r2SCAN molecular dynamics gives a struck B lattice atom in boron nitride (hexagonal BN structure, bonded to 3 N, 192-atom cell at 0 K, at r2SCAN+rVV10's lattice, kicked about 3° off [11-20], 33° from pointing at a bonded neighbour, on a line that passes 0.1 Å from the B atom 2.5 Å ahead, one trajectory after a recoil of 81 eV) an E_pot(t = 257.54 fs) − E_pot(perfect crystal) of 22.10 eV.
PBEsol on r2SCAN geometries gives a recoiling W atom in WSe2 (2H polytype, bonded to 6 Se, 150-atom cell at 0 K, at r2SCAN+rVV10's lattice, kicked about 3° off [-1010], 38° from pointing at a bonded neighbour, on a line that passes 1.6 Å from the W atom 2.9 Å ahead, one trajectory after a recoil of 42.8 eV) (remark: not checked against measurements) a trajectory's peak potential energy above that of the defect-free crystal of 29.70 eV.
r2SCAN molecular dynamics gives a struck Al lattice atom in aluminum fluoride (α-AlF3 structure, bonded to 6 F, 176-atom supercell at 0 K, recoil about 3° from [10-10] and 40° from the nearest bond direction, passing 1.1 Å from the F atom 1.4 Å ahead, single trajectory at a 81 eV recoil) an E_pot(t = 36.15 fs) − E_pot(perfect crystal) of 34.49 eV, an E_pot(t = 53.98 fs) − E_pot(perfect crystal) of 48.62 eV, an E_pot(t = 80.65 fs) − E_pot(perfect crystal) of 50.28 eV, an E_pot(t = 121.65 fs) − E_pot(perfect crystal) of 43.20 eV, an E_pot(t = 182.99 fs) − E_pot(perfect crystal) of 37.84 eV and an E_pot(t = 269.62 fs) − E_pot(perfect crystal) of 31.69 eV.
r²SCAN predicts that a struck Sb lattice atom in antimony telluride (tetradymite structure, site with 6 Te neighbours, 140 atoms, T = 0 K, r2SCAN+rVV10 lattice, knock-on along [-0.07 1 -0.93 -0.04] at 44° to the closest bond direction, path passing 2.0 Å from the Sb atom 3.8 Å ahead, one run, E_PKA = 9.95 eV) (remark: not checked against measurements) has a trajectory's peak potential energy above that of the defect-free crystal of 7.21 eV.
r²SCAN predicts that a recoiling Mg atom in MgO (space group Fm-3m) (bonded to 6 O, 184-atom cell at 0 K, kicked along [-1 -0.88 -0.23], 42° from pointing at a bonded neighbour, on a line that passes 0.6 Å from the Mg atom 2.9 Å ahead, one trajectory after a recoil of 74 eV) (remark: not checked against measurements) has a trajectory's peak potential energy above that of the defect-free crystal of 47.94 eV.